First-principles data

According to LDA, Pt (space group R-3m) has a DOS within ~0.2 eV of E$_{F}$ of 1.816 states/eV per atom and a ⟨v$_{F}$⟩ of 3.528 10⁵ m/s.

At the PBEsol level, CuTe2S (space group Cm) (on the lattice of AgTe2S) shows a DOS within ~0.2 eV of E$_{F}$ of 0.387 states/eV per atom, a ⟨v$_{F}$⟩ of 4.717 10⁵ m/s, a Drude plasma energy ħω_p averaged over directions of 3.294 eV and a (ρλ)_avg over directions of 24.98 10⁻¹⁶ Ω m².

At the revTPSS level, Mg$_{3}$HfTi$_{2}$Ir$_{3}$Ga$_{3}$ (space group Imm2, no. 44) (remark: doubtful: it includes the strain energy of another functional's geometry) shows an energy relative to the composition-weighted average of MgTiIrGa and MgHfIrGa in their F-43m forms of 0.902 meV per atom.

At the r²SCAN level, ordered Ga$_{0.5}$Al$_{0.5}$N (space group Cm, no. 8) shows a unit-cell parameter a of 11.55 Å, a b-axis length of 3.146 Å, a lattice constant c of 5.445 Å, a mass density of 4.746 g/cm³, an avg. NN distance r$_{NN}$ of 1.902 Å and an interaxial angle β in the conventional cell of 118.1 deg.

At the HSE06+D3(BJ) level, ZrSn$_{2}$S$_{4}$Se$_{2}$ (space group P3m1, no. 156) (under 2 GPa) (remark: without LO-TO splitting) shows a highest phonon wavenumber at q = 0 (without LO–TO splitting) of 373 cm⁻¹.

At the LDA level, B$_{2}$AsN (space group P-4m2, no. 115) shows a volume of 9 Å3/atom.

At the SCAN0 level, ZnAl$_{2}$SnN$_{4}$ (space group I-4, no. 82) shows a calculated smallest valence-to-conduction band gap at the same k-point of 4.002 eV.

According to vdW-DF3-opt1, ScMo5 (space group C2/m) (+1.5% biaxial strain in the (001) plane) has a volume of 16 Å3/atom.

At the r²SCAN level, SrAl$_{4}$ (space group I4/mmm, no. 139) shows a Drude plasma energy ħω_p averaged over directions of 6.046 eV, an ω$_{p}$ (basal plane) of 5.201 eV, a c-axis Drude plasma frequency of 7.454 eV, a (ρλ)_avg over directions of 12.28 10⁻¹⁶ Ω m², a ρλ figure of merit for basal-plane transport of 16.33 10⁻¹⁶ Ω m² and a c-axis resistivity scaling figure of merit (ρ$_{0λ}$) of 8.203 10⁻¹⁶ Ω m².

At the revTPSS level, RbKCdO$_{2}$ (space group I4mm, no. 107) shows a CBM effective mass of 0.70 mₑ.

According to PBEsol, GaInAsBi (space group P3m1, no. 156) has a formation energy per atom of 0.0 eV atom⁻¹.

At the PBEsol level, LaTi2Rh2 (space group Fmmm) (remark: doubtful: it relaxed to a cell whose proportions differ from the given one's by over 8%) shows a DOS within ~0.4 eV of E$_{F}$ of 0.896 states/eV per atom.

According to r2SCAN+D3(BJ), Y$_{2}$InSbTe$_{6}$ (space group Cm, no. 8) has a volume of 34 Å3/atom.

At the r²SCAN level, KGeP (space group P3m1, no. 156) shows a hole effective mass (harmonic mean over directions) of 0.412 mₑ.

According to optB86b-vdW, Ir4CuAl3 (space group P4/mmm) has a DOS within ~0.2 eV of E$_{F}$ of 0.353 states/eV per atom.

At the r²SCAN level, Sr$_{3}$PbSe$_{4}$ (space group P4/mmm, no. 123) shows a softest optical mode frequency at q = 0 (negative if unstable) of 10.51 cm⁻¹, a relative permittivity ε$_{r}$ (electronic contribution, averaged over directions) of 6.803 and a n$_{∞}$ (orientational average) of 2.608.